DFT results

We ran r²SCAN on Ag at the Si position in β-Si$_3$N$_4$ (net magnetization 4 μB (q = +1), 3 μB (q = 0)) (remark: the spin is unsure; one charge would lose its carrier to a band; this method missed its lab check) and found that its charge-state transition level (0/1+) referenced to the VBM is -0.20 eV and its donor ionization energy (0/1+) is 5.19 eV.
We ran PBEsol on r2SCAN geometries on one impact of a neutral 25 eV Ar atom on amorphous SiO$_2$ with 1.4 free OH groups per nm² (incident along the normal, aimed at a point 0.1 Å from the middle of the widest gap between the top atoms, on a line that passes 0.78 Å from O 3.4 Å below the top and 1.48 Å from Si 3.7 Å below the top, slab at 0 K, at the moment of the greatest force on the projectile) (remark: not checked against measurements; one trajectory, not a mean; a learned potential made the glass) and found that its potential energy change ΔE$_{pot}$ from the resting slab and far-off projectile is 7.61 eV.